Simulation summary

Within r2SCAN shifted to the HSE06 gap, K3Sr2TcO6 (C2/m) is found to have a direct contribution to the absorption coefficient at 589 nm of 0.26 per μm. Ag₂Ni(BO₃)₂ (C2/m, monoclinic) was studied in r2SCAN+U shifted to the HSE06 gap, where its direct contribution to the absorption coefficient at 589 nm equals 57 per μm. KScPuCl₆ (P3̄1c, trigonal) was studied in r2SCAN+rVV10 shifted to the HSE06 gap, where its direct contribution to the absorption coefficient at 589 nm equals 7.2 per μm. Within r2SCAN shifted to the HSE06 gap, NaLiTa₂S₄ (P3̄m1, trigonal) is found to have a direct contribution to the absorption coefficient at 589 nm of 4.1 per μm. Within r2SCAN+rVV10 shifted to the HSE06 gap, K₂CrHf₂Se₆ (C2/m, monoclinic) is found to have a direct contribution to the absorption coefficient at 589 nm of 9.9 per μm. RbLiPa₂S₅ (I4/mcm, tetragonal) was studied in r2SCAN shifted to the HSE06 gap, where its direct contribution to the absorption coefficient at 589 nm equals 6.1 per μm. Within r2SCAN+rVV10 shifted to the HSE06 gap, Tl2InTaCl8 (P2/m) is found to have a direct contribution to the absorption coefficient at 589 nm of 9.4 per μm. Ra₂CeReO₆ (Fm3̄m, cubic) was studied in r2SCAN+U shifted to the HSE06 gap, where its direct contribution to the absorption coefficient at 589 nm equals 32 per μm and its theoretical maximum power conversion efficiency of a 0.5 μm thick solar cell from direct absorption equals 27.4 %.